Computed values

Ti$_3$Al$_5$ (space group Pmm2, No. 25), lattice fixed to that of Cu$_3$Al$_5$; MS-B86bl; density of states within about 0.2 eV of the Fermi level: 0.821 states/eV per atom